Computed values

[r2SCAN] trigonal TiSiC2 in P3m1, (11-20)-oriented surface, film 4.9 angstroms in thickness: E_surf = 2.21 J m⁻²
[r²SCAN+SOC] monoclinic WV9 in P21/m, (010)-oriented surface, film 4.2 angstroms in thickness: calculated band gap = 0.00 eV
[HSE06] rhombohedral PdCo4 in R-3m, (10-11)-oriented surface, film 6.6 angstroms in thickness (remark: doubtful: the cells may be in different spin or electronic states, so their differences needn't come from the stated change): magnetic moment per atom = 1.66 μB/atom
[MS1] tetragonal AlMoTa2N2 in P4/nmm, C_i^× center, 48-atom supercell, referenced to the pure elements (remark: doubtful: it includes the strain energy of another functional's geometry): formation energy E_f = 1.74 eV
[PBEsol] monoclinic WNb6CN6 in Cm, O_N center (site 3 of 6), 1-in-12 replacement: substitution energy E_sub = -0.96 eV
[DD-r²SCANH] orthorhombic Al2Ca2O5 in Ima2: calculated largest Eg near the Fermi energy = 6.930 eV, calculated gap between the highest occupied and lowest unoccupied levels = 6.930 eV
[LDA] V12MnAl3 in Pmmm, neutral V vacancy (site 2 of 5), 32-atom cell, from the pure elements (remark: doubtful: it includes the strain energy of another functional's geometry): formation energy E_f = 2.44 eV
[r2SCAN] rhombohedral Sn4AgAu2 in R-3m, (10-11)-oriented surface, film 11.6 angstroms in thickness: average distance from each atom to its closest neighbor = 2.803 Å, separation of the film's two opposite outermost atomic planes = 10.09 Å, shortest interatomic distance = 2.721 Å
[rMS-RPBEl] monoclinic Cr3Zn2O8 in C2/m: magnetic moment per atom = 0.46 μB/atom
[HSE06] FeF2 in C2/m, (110) surface, 12.0 Å film (remark: not the ground state): magnetic moment per atom = 1.33 μB/atom
[PBEsol+DMFT] orthorhombic Sc2S3 in Fddd, Cu_Sc center (site 2 of 2), 1-in-16 replacement: highest long-lived on-site d-electron moment in the paramagnetic (PM) phase = 0.020 μ_B, largest instantaneous d-electron local moment = 0.225 μ_B
[PBEsol] monoclinic Nb4TaGe3 in C2/c, Nb_Ge^× center (next to 8 Nb and 2 Ta), supercell of 32 atoms: electronic density of states near the Fermi level (within about 0.4 eV) = 0.603 states/eV per atom